formula & system & method & remark & log10 of the uptake rate on Mo(110) over that on nitrided HfO2 (250 °C) \\
\hline
bare Mo(110) versus aminated monoclinic HfO2(001), with 3.8 bridging NH2 and 3.8 bridging OH per nm² & initial uptake of MoO2Cl2 with no inhibitor, under 10 Pa of precursor & transition-state theory on rev-vdW-DF2//r2SCAN+rVV10 (no better than guessing on published processes) & this method missed its lab check on sticking probabilities; first steps on ideal surfaces, not a film's selectivity; the slab has a lower form; this approach missed its lab check on selectivity; uptake on Mo(110) may be too high; uptake on nitrided HfO2 may be too high & 0.9 \\